Computed values

| compound | symmetry | system | method | remark | result |
|---|---|---|---|---|---|
| elementary step C2H5* → C2H4* + H* at the Co/Si-terminated (100) surface of CoSi | - | - | harmonic transition-state theory on optB88-vdW//rev-vdW-DF2 | the same calculation in rev-vdW-DF2 missed its lab check on barriers | log10 k_f(200 °C) in s⁻¹ 6.0; log10 k_f(300 °C) in s⁻¹ 7.3; log10 k_f(400 °C) in s⁻¹ 8.1; log10 of the reverse rate constant in s⁻¹ at 300 °C, per site at unit coverages 7.2 |
| cubic aluminum (Al) | Fm-3m | Si_Al + N_i defect complex, supercell, N_sites = 108 | PBEsol on rescaled r2SCAN geometries | not checked against measurements; takes r2SCAN's k-mesh correction, which is too large for this functional; only an order of magnitude, with no vibrational entropy | base-10 logarithm of the mass-action constant for pair formation at 100 °C (dilute solution, concentrations per host atom) 1.6; base-10 logarithm of the mass-action constant for pair formation at 400 °C (dilute solution, concentrations per host atom) 1.4 |
| Ru dissolved interstitially in a-SiCN:H with 39% H | - | averaged over the lowest-energy site in each cell | HSE06 on r2SCAN geometries | not checked against measurements; the glass is a bond-switching model | ε(+2/+1) − E_v 1.15 eV; ε(+1/0) − E_v 1.60 eV; ε(0/−1) − E_v 3.24 eV |
| TiN(111) ending in a complete oxygen layer at the would-be nitrogen sites, with every third O atom bonded to H | - | reaction O-H* + MoOF4 → O-MoF4(OH)*, 0.93 nm² surface unit cell, gas-phase pressure of 10 Pa | transition-state theory on r2SCAN+rVV10 | this method missed its lab check on sticking probabilities; crowded by its periodic images; the adsorbed molecule is an ion; the product can fall back, so it assumes a further step that takes 1 s | common logarithm of the net per-site reaction rate in s⁻¹ at 150 °C, competition from other reactions ignored -3.9; common logarithm of the net per-site reaction rate in s⁻¹ at 250 °C, competition from other reactions ignored -3.3; common logarithm of the net per-site reaction rate in s⁻¹ at 350 °C, competition from other reactions ignored -2.9; common logarithm of the net per-site reaction rate in s⁻¹ at 450 °C, competition from other reactions ignored -3.5 |
| gaseous Cu(OtBu) | - | name: (tert-butoxo)copper | r2SCAN-D4//ωB97X-D3(BJ) | not checked against measurements | first vertical ionization energy 8.04 eV; adiabatic ionization energy (AIE) 7.94 eV; electron affinity (vertical) 1.21 eV; adiabatic electron affinity E_ea 1.26 eV; vertical electron detachment energy of the anion 1.41 eV |
| nitrogen-on-oxygen substitutional defect in amorphous indium-gallium-zinc oxide (In:Ga:Zn molar ratio of 1:2:1) | - | O site originally coordinated by two Zn (1.87, 1.91 Å) and one In (1.99 Å), Fermi level at the CBM, referenced to ½N2 and ½O2 | DFT (r2SCAN) | a learned potential made the glass; not checked against measurements, and a related check on crystals missed; a single hole may be bound too weakly; one site in one model; includes a lasting rearrangement of the glass | E_form, charge state 0 4.22 eV |
| amorphous SiO2 with 4.1×10¹⁴ OH/cm² | - | reaction O-[C4H12NSi]* + Zr(NMe2)4 → O-Zr(NMe2)3* + [C4H12NSi]NMe2 (Zr(NMe2)4 = tetrakis(dimethylamido)zirconium) at a full inhibitor layer of bis(dimethylamino)dimethylsilane (bound by SiMe2(NMe2)2 + H* → SiC4H12N* + C2H7N; 2.1 per nm²), 1.45 nm² surface unit cell, gas-phase pressure of 10 Pa | transition-state theory on r2SCAN+rVV10 | not checked against measurements; an unconfirmed saddle; one patch of a glass that a learned potential made; the slab has a lower form; with estimated vibrations | common logarithm of the net per-site reaction rate in s⁻¹ at 150 °C, competition from other reactions ignored -20.1; common logarithm of the net per-site reaction rate in s⁻¹ at 250 °C, competition from other reactions ignored -17.2; common logarithm of the net per-site reaction rate in s⁻¹ at 350 °C, competition from other reactions ignored -15.3 |
| acac adlayer/Al3Sc(111) (Al/Sc termination) | - | 1.16 nm² cell, acac: acetylacetonate | optB88-vdW//rev-vdW-DF2 | not checked against measurements; at best metastable in rev-vdW-DF2; a forced packing, past saturation | integral formation energy per adsorbate at 5.2 nm⁻² coverage, vs. CH4(g), H2O(g) and H2(g) 4.34 eV |
| SiO2 on Si0.5Ge0.5(001) coherently strained to Si | - | Si dangling bond (backed by two Si and one Ge, a centre of the Pb family) near the interface, 0.9 Å into the Si0.5Ge0.5 from interface 1, total charge 0, reaction: Si• + H2 → Si-H + H | DFT (r2SCAN) | one path at one site in one model; the released atom ends up bonded, not free; the reactants have a lower arrangement; the same calculation in HSE06 missed its lab check | E_IS relative to neutral DB + H2(g) 0.13 eV |
| gas-phase protolysis Ti(N(CH3)2)4 + NH3 → Ti(N(CH3)2)3(NH2) + HN(CH3)2 | - | - | ωB97X-D3(BJ) | - | ΔS‡(298 K, 1 bar) relative to separated reactants on the singlet surface -171.2 J/(mol K); zero-point energy correction to the activation enthalpy from separated reactants (singlet pathway) 0.8 kJ/mol |
| Ru(0001)-(2×2) with 0.25 ML of O in hcp sites | - | Mo atom (bonded to 4 N, and to O and Ru of the surface) of intact adsorbed Mo(NMe2)4, areal coverage of 0.99 per square nanometer | PBEsol ΔSCF on r2SCAN+rVV10 geometries | its lab check passed, but had no case like this; partly dissociated, with a bond stretched by over 18%; its calibration, in a metal, may not carry over; less sure for a transition metal in a compound | Mo 3d5/2 binding energy (referenced to the Fermi level, calibrated to one measured line) 228.88 eV |
| gallium nitride (GaN) | - | N_i–B_Ga center, charge 0, spin 1/2, about Cs symmetry, nucleus: Ga with 5 N at 1.98 to 2.17 Å, 2.17 Å from the atom with the most spin | DD-PBE0 on HSE06 geometries | - | ⁶⁹Ga quadrupole coupling constant 8.06 MHz; spin density integrated over the atom's Voronoi cell -0.001 electrons |